DFT results

[DFT-HSE06] Pca2₁ HfO2 with 18.8% Ti on the cation sites, stress-free, one quasi-random Hf26Ti6O64 cell (remark: not checked against measurements): calculated VBM–CBM gap (counting any defect levels) = 4.64 eV
[RPBE] Al1 Os1 in Pm-3m, Al_Os-V_Os pair (remark: not checked against measurements; uses lower magnetic states in which it wasn't relaxed): E_bind (Os vacancy and Al on Os's site, positive = bound) = 0.16 eV
[DFT-HSE06] substitutional Hf on the Te site in freestanding 2H-MoTe2 monolayer (remark: such values missed their lab check): (+1/0) donor level above the valence band = 0.12 eV, (+1/0) donor level below the conduction band = 1.44 eV, charge-state transition energy E(+1/0) on the absolute vacuum scale = -5.09 eV
[r2SCAN + T-matrix and Boltzmann transport] diamond cubic Si in Fd-3m, Br on Si's site, charge +1, no free-carrier scattering, 1e20 defects/cm³ (remark: this method missed its lab check on dopants that give free carriers; rough, as its electronic state depends on the k-points): mode-averaged phonon-defect scattering rate at 1 THz with only the interatomic force constants (IFCs) perturbed = 0.39 ns⁻¹, mode-averaged phonon-defect scattering rate at 1.5 THz with only the interatomic force constants (IFCs) perturbed = 2.1 ns⁻¹, mode-averaged phonon-defect scattering rate at 2 THz with only the interatomic force constants (IFCs) perturbed = 7.7 ns⁻¹, mode-averaged phonon-defect scattering rate at 3 THz with only the interatomic force constants (IFCs) perturbed = 140 ns⁻¹, mode-averaged phonon-defect scattering rate at 4 THz with only the interatomic force constants (IFCs) perturbed = 180 ns⁻¹, mode-averaged phonon-defect scattering rate at 6 THz with only the interatomic force constants (IFCs) perturbed = 110 ns⁻¹
[r2SCAN+rVV10 + transition-state theory with a kT/h prefactor] Si dangling bond back-bonded to two N and one O near the Si4O5N2/Si(001) interface, 4.1 Å into the amorphous Si4O5N2 from interface 1, total charge 0, reaction: Si-F + H2O → Si-OH + HF (remark: one path at one site in one model; an end point may not be fully relaxed; the path dips below its end; the products have a lower arrangement; not checked against measurements): base-10 logarithm of the reverse rate constant (s⁻¹) including zero-point energy at 125 °C = 3.4, base-10 logarithm of the reverse rate constant (s⁻¹) including zero-point energy at 400 °C = 7.5
[optB88-vdW//rev-vdW-DF2] COOH* → CO* + OH* on Mo(110) (remark: not checked against measurements): reaction energy at infinite separation of the adsorbed species = -1.26 eV
[r2SCAN+rVV10] SnH4/α-cristobalite SiO2(101), single-silanol density 4.9 nm⁻², coverage 0.61 per nm², intact: closest nonbonded contact between adsorbate Sn and surface O = 3.38 Å, largest change in Sn-H bond length on adsorption = 0.005 Å
[a collision-limit estimate on CCSD(T)//PBE0-D3(BJ)] gas-phase reaction GaHI2 → GaHI + I (remark: not checked against measurements): common logarithm of an upper bound on the high-pressure-limit rate constant in s⁻¹ at 200 °C = -16.1, common logarithm of an upper bound on the high-pressure-limit rate constant in s⁻¹ at 300 °C = -10.4, common logarithm of an upper bound on the high-pressure-limit rate constant in s⁻¹ at 400 °C = -6.4